Computed values

Task: estimate the r²SCAN + spin-orbit coupling result for BaEu(OH)2Cl2 in P3m1.
Answer: orbital moments (spins along c, Eu) -0.016 μB and orbital moments (spins along a, Eu) -0.007 μB

Task: estimate the r2SCAN meta-GGA result for Sc5Ir2Au2 in Cmce.
Answer: field gradient Vzz (Ir) -15.1 ×10²¹ V/m², field gradient's asymmetry (Ir) 0.74, quadrupole coupling size (Ir) 298 MHz, highest NQR line (Ir) 162 MHz, field gradient Vzz (Au) -16.8 ×10²¹ V/m² and field gradient's asymmetry (Au) 0.20